At the DD-PBE0 on HSE06 geometries level, interstitial Zr in diamond cubic Si in Fd-3m (charge 0, spin 1, about C3v symmetry, nucleus: Si with 4 Si at 2.31 to 2.47 Å and 1 Zr at 2.53 Å, 2.53 Å from the atom with the most spin, mean of 3 alike) (remark: the ground state is unsure; not fully relaxed) shows a Voronoi spin population of the atom of 0.052 electrons.